DFT results

orthorhombic Hf₃N₂O₃ (Cmcm, #63) was studied in vdW-DF3-opt1, where its theoretical minimum direct energy gap equals 3.459 eV.